DFT results

| compound | case | theory | remark | barrier height from the molecule's lowest-energy configuration adjacent to the bond [eV] |
|---|---|---|---|---|
| compacted SiO2 glass | reaction Si-O + HCl → Si-Cl + H-O of one molecule with one Si-O bond, for the bond with the lowest-lying transition state identified | r2SCAN+rVV10 | barely checked against measurements; the glass is a bond-switching model; probably about 0.2 eV too low, to judge by coupled cluster on molecules; a higher saddle may lie on the way | 0.62 |